{"formula": "BaZnAlSi2", "sg": "I-4m2", "case": "Co substituting for Si, 25% Co", "xc": "PBEsol+DMFT", "largest local d moment surviving at long times in the paramagnet [μB]": 0.256, "largest instantaneous d-shell moment m_inst [μB]": 1.353}
{"formula": "(101)-oriented BaFe2Si2 surface", "sg": "I4/mmm, no. 139", "case": "film thickness 15.2 Å", "xc": "PBEsol+DMFT", "largest local d moment surviving at long times in the paramagnet [μB]": 1.671, "largest instantaneous d-shell moment m_inst [μB]": 2.184}
{"formula": "TiCoPtAl", "sg": "R3m, no. 160", "case": "substitutional Au impurity at the Pt site (Au(Pt)), substituted fraction x = 1/8", "xc": "PBEsol+DMFT", "largest local d moment surviving at long times in the paramagnet [μB]": 1.086, "largest instantaneous d-shell moment m_inst [μB]": 1.598}
{"formula": "(100)-oriented La2Pd2Cu surface", "sg": "Immm, no. 71", "case": "film thickness 6.8 Å", "xc": "PBEsol+DMFT", "largest local d moment surviving at long times in the paramagnet [μB]": 0.023, "largest instantaneous d-shell moment m_inst [μB]": 0.736, "mass enhancement m*/m": 1.004}
{"formula": "Hf2ZrPd4As4", "sg": "I-42m", "xc": "PBEsol+DMFT", "largest local d moment surviving at long times in the paramagnet [μB]": 0.009, "largest instantaneous d-shell moment m_inst [μB]": 0.824}
{"formula": "ordered MnCo2Si0.5Ge0.5", "sg": "P4/mmm, no. 123", "xc": "PBEsol+DMFT", "largest local d moment surviving at long times in the paramagnet [μB]": 3.367, "largest instantaneous d-shell moment m_inst [μB]": 3.551}
{"formula": "LiFeW2O8", "sg": "C2/c", "case": "neutral O vacancy (site 3 of 4), 48-atom cell", "xc": "PBEsol+DMFT", "remark": "not the ground state", "largest local d moment surviving at long times in the paramagnet [μB]": 4.726, "largest instantaneous d-shell moment m_inst [μB]": 4.755}
{"formula": "(100)-oriented Fe2NiAs surface", "sg": "I4/mmm, no. 139", "case": "film thickness 5.2 Å", "xc": "PBEsol+DMFT", "largest local d moment surviving at long times in the paramagnet [μB]": 2.578, "largest instantaneous d-shell moment m_inst [μB]": 2.753}
{"formula": "Cr2GaC MAX phase", "sg": "P63/mmc, no. 194", "xc": "PBEsol+DMFT", "largest local d moment surviving at long times in the paramagnet [μB]": 0.339, "largest instantaneous d-shell moment m_inst [μB]": 1.935}
{"formula": "Y2RhPd", "sg": "P4/mmm, no. 123", "case": "substitutional Li impurity at the Pd site (Li(Pd)), substituted fraction x = 1/8", "xc": "PBEsol+DMFT", "largest local d moment surviving at long times in the paramagnet [μB]": 0.073, "largest instantaneous d-shell moment m_inst [μB]": 1.187}
{"formula": "CoPt4", "sg": "I4/m, no. 87", "xc": "PBEsol+DMFT", "largest local d moment surviving at long times in the paramagnet [μB]": 1.550, "largest instantaneous d-shell moment m_inst [μB]": 1.882, "mass enhancement m*/m": 2.425}
{"formula": "(100)-oriented WFePt2 surface", "sg": "I4/mmm, no. 139", "case": "film thickness 3.8 Å", "xc": "PBEsol+DMFT", "largest local d moment surviving at long times in the paramagnet [μB]": 2.383, "largest instantaneous d-shell moment m_inst [μB]": 2.673}
{"formula": "L12 TiCo3", "sg": "Pm-3m, no. 221", "xc": "PBEsol+DMFT", "largest local d moment surviving at long times in the paramagnet [μB]": 0.386, "largest instantaneous d-shell moment m_inst [μB]": 1.616, "mass enhancement m*/m": 1.709}
{"formula": "CrWB8", "sg": "Pmmm", "xc": "PBEsol+DMFT", "largest local d moment surviving at long times in the paramagnet [μB]": 0.096, "largest instantaneous d-shell moment m_inst [μB]": 1.797, "mass enhancement m*/m": 1.073}
{"formula": "FeCo3Al2", "sg": "P4/mmm, no. 123", "case": "neutral vacancy on the Fe sublattice (V(Fe)), 24 atoms per supercell", "xc": "PBEsol+DMFT", "largest local d moment surviving at long times in the paramagnet [μB]": 2.501, "largest instantaneous d-shell moment m_inst [μB]": 2.734}
{"formula": "TiRuBi2O8", "sg": "Amm2, no. 38", "xc": "PBEsol+DMFT", "largest local d moment surviving at long times in the paramagnet [μB]": 0.483, "largest instantaneous d-shell moment m_inst [μB]": 1.750, "mass enhancement m*/m": 1.282}